First-principles data

formula	symmetry	functional	average volume per atom [Å3/atom]
CuAgP4	P21/c	GGA-PBEsol	16.9
ScRu2Ge2	I4/mmm	GGA-PBEsol	16.6